## Mg$_5$Bi$_2$ [No. 15]
r2SCAN+rVV10 results
unscreened plasma frequency: 3.56 eV
square root of the mean-square Fermi velocity: 5.41 ×10⁵ m/s
ρλ: 23.0 ×10⁻¹⁶ Ω m²
minimum plasma energy ħω_p: 2.47 eV
max. plasma freq.: 4.00 eV
ρλ product along the best axis: 18.9 ×10⁻¹⁶ Ω m²

## CaIrAl$_4$ [No. 51]
r2SCAN results
unscreened plasma frequency: 3.78 eV
square root of the mean-square Fermi velocity: 6.31 ×10⁵ m/s
ρλ: 23.3 ×10⁻¹⁶ Ω m²
minimum plasma energy ħω_p: 3.16 eV
max. plasma freq.: 4.68 eV
ρλ product along the best axis: 16.5 ×10⁻¹⁶ Ω m²

## PtCr$_2$Te$_6$ [No. 162]
r2SCAN+rVV10 results
unscreened plasma frequency: 3.00 eV
square root of the mean-square Fermi velocity: 4.59 ×10⁵ m/s
ρλ: 26.5 ×10⁻¹⁶ Ω m²
minimum plasma energy ħω_p: 2.10 eV
max. plasma freq.: 3.36 eV
ρλ product along the best axis: 21.0 ×10⁻¹⁶ Ω m²

## B2 LuAu
r2SCAN results
unscreened plasma frequency: 6.32 eV
square root of the mean-square Fermi velocity: 8.56 ×10⁵ m/s
ρλ: 10.9 ×10⁻¹⁶ Ω m²

## MgIrSn [No. 216]
r2SCAN results
unscreened plasma frequency: 6.70 eV
square root of the mean-square Fermi velocity: 8.39 ×10⁵ m/s
ρλ: 9.84 ×10⁻¹⁶ Ω m²

## Mg$_3$PdBi [No. 11]
r2SCAN results
unscreened plasma frequency: 3.83 eV
square root of the mean-square Fermi velocity: 6.43 ×10⁵ m/s
ρλ: 23.0 ×10⁻¹⁶ Ω m²
minimum plasma energy ħω_p: 2.84 eV
max. plasma freq.: 4.40 eV
ρλ product along the best axis: 17.5 ×10⁻¹⁶ Ω m²

## Zr2RuPt5 [Pbam]
r2SCAN results
unscreened plasma frequency: 3.61 eV
square root of the mean-square Fermi velocity: 3.74 ×10⁵ m/s
ρλ: 15.9 ×10⁻¹⁶ Ω m²
minimum plasma energy ħω_p: 3.40 eV
max. plasma freq.: 3.85 eV
ρλ product along the best axis: 15.2 ×10⁻¹⁶ Ω m²

## TiAu8Al2 [C2/m]
r2SCAN results
unscreened plasma frequency: 3.68 eV
square root of the mean-square Fermi velocity: 5.41 ×10⁵ m/s
ρλ: 21.3 ×10⁻¹⁶ Ω m²
minimum plasma energy ħω_p: 3.03 eV
max. plasma freq.: 4.53 eV
ρλ product along the best axis: 14.6 ×10⁻¹⁶ Ω m²

## Sr$_2$AgAu [No. 26]
r2SCAN results
unscreened plasma frequency: 3.47 eV
square root of the mean-square Fermi velocity: 5.30 ×10⁵ m/s
ρλ: 23.0 ×10⁻¹⁶ Ω m²
minimum plasma energy ħω_p: 2.93 eV
max. plasma freq.: 3.79 eV
ρλ product along the best axis: 19.5 ×10⁻¹⁶ Ω m²

## CaMg$_3$Ir [No. 11]
r2SCAN results
unscreened plasma frequency: 4.03 eV
square root of the mean-square Fermi velocity: 5.94 ×10⁵ m/s
ρλ: 18.9 ×10⁻¹⁶ Ω m²
minimum plasma energy ħω_p: 3.44 eV
max. plasma freq.: 4.95 eV
ρλ product along the best axis: 13.3 ×10⁻¹⁶ Ω m²

## La$_3$Pd$_4$Si$_2$ [No. 12]
r2SCAN results
unscreened plasma frequency: 2.91 eV
square root of the mean-square Fermi velocity: 3.39 ×10⁵ m/s
ρλ: 23.4 ×10⁻¹⁶ Ω m²
minimum plasma energy ħω_p: 1.71 eV
max. plasma freq.: 3.46 eV
ρλ product along the best axis: 17.0 ×10⁻¹⁶ Ω m²

## TiVPd [P4/nmm]
r2SCAN results
unscreened plasma frequency: 3.10 eV
square root of the mean-square Fermi velocity: 2.61 ×10⁵ m/s
ρλ: 14.9 ×10⁻¹⁶ Ω m²
minimum plasma energy ħω_p: 2.39 eV
max. plasma freq.: 3.40 eV
ρλ product along the best axis: 12.3 ×10⁻¹⁶ Ω m²